Calculated properties

F/a-HfO₂ at 6.7 F atoms nm⁻², surface Hf atom (bonded to 3 O and 3 F, and to O of the adsorbate; 2.5 Å below the adsorbate-free surface's top heavy atom) beside reacted acetic acid (split into C2H3O2 (on Hf) and H (on O)), coverage = 0.84/nm2 by HSE06 ΔSCF on r2SCAN+rVV10 geometries (remark: its lab check passed, but had no case like this; one small patch, and a learned potential made the glass; the surface is metastable, as it has a lower form; other products may be lower; less sure for a transition metal in a compound) => Hf 4f7/2 CLS relative to the substrate component 1.04 eV